First-principles data

Compound & Case & Theory & Remark & ⟨d⟩ of the stretching bonds [Å] \\
\hline
α-cristobalite SiO2(101) with 4.9 single silanols per nm² & band of the Si-O stretch of OH bonded to Hf and Si (mixed with the motion of the slab's own bonds; one mode per cell) at the reacting site after the step O-HfCl3* + H2S → O-HfCl2(SH)* + HCl (earlier: HfCl4 binds at O-H and loses Cl as HCl), 1.6 nm² cell & DFT (PBEsol) & the product may have lower forms & 1.686 \\